DFT results

Formula	Symmetry	System	Method	Shortest Si–Te bond length, q = +1 [Å]	Magnitude of the Si displacement from its lattice site for defect charge +1 [Å]	Shortest Si–Te bond length, q = -1 [Å]	Magnitude of the Si displacement from its lattice site for defect charge -1 [Å]
BiSbTe<sub>3</sub>	P2/m	Si on the Bi site, an ordered alloy	DFT-HSE06	2.53	0.80	2.75	0.02